Q: What does r2SCAN give for Ba2PuNbO6 (No. 12)?
A: The magnetic moment is 0.50 μB/atom.

Q: What does r2SCAN give for Ta2O5 (No. 191)?
A: The magnetic moment is 0.00 μB/atom.

Task: estimate the r2SCAN result for Ca2Rh3Al (No. 166).
Answer: magnetic moment 0.00 μB/atom

Q: What does HSE06 give for Ga4HfO8 (No. 12)?
A: The magnetic moment is 0.00 μB/atom.

Q: What does r2SCAN give for Pd3In2Bi4 (No. 123)?
A: The magnetic moment is 0.00 μB/atom.

Q: What does r2SCAN give for Li2Ag2SiTe4 (No. 68)?
A: The magnetic moment is 0.00 μB/atom.

Q: What does r2SCAN give for HfO2 (No. 194)?
A: The magnetic moment is 0.00 μB/atom.

Q: What does r2SCAN+rVV10 give for BiMnVO5 (No. 2)?
A: The magnetic moment is 0.00 μB/atom.